r2SCAN meta-GGA predicts that LaLuIr4P4 (P4mm) has a magnetic moment of 0.00 μB per atom.
RPBE gives SrCa2Zr2O7 (Cmc2_1) (compare: mixture) a DFT-RPBE band gap energy Eg of 3.82 eV.
PBEsol+DMFT at 600 K, paramagnetic gives Tl6VI8 (I4/mmm) (double counting: following, kelvin: 600) a DMFT band gap in the paramagnetic phase of 1.6 eV, a maximum persistent local moment μ_loc (one Cartesian component, paramagnetic DMFT) of 3.0 μ_B and a maximum instantaneous local moment along a single axis (DMFT) of 3.07 μ_B.
r2SCAN meta-GGA gives BaSr2Ti2N5 (I4/mmm) a mass per unit volume of 4.91 g/cm3, a signed distance to the hull of all other phases (positive above) of 112 meV atom⁻¹, a cohesive energy Ec of 5.21 eV atom⁻¹ and a density of states at the Fermi level of 0.18 per eV per atom.